First-principles data

BEEF-vdW gives a (010)-oriented surface of K2W2O7 (dipotassium ditungstate) (P21/c, No. 14) (20.6 Å film) a conduction band minimum below the vacuum level of 3.15 eV.